DFT results

Formula & Space group & Functional & Real part of the dielectric function at 633 nm & ε″(633 nm) \\
\hline
cubic Zn$_4$MnMg & F-43m, no. 216 & DFT-r2SCAN & -7.9 & 31 \\